Simulation summary

## scandium trialuminide (space group Pm-3m), bromine trapped by the aluminum vacancy, 4 Sc and 8 Al around the bromine atom
r2SCAN results
minimum Br-Sc distance: 2.88 Å
minimum Br-Al distance: 3.02 Å
Br–vacancy distance (vacancy on the nearest ideal Al site): 0.00 Å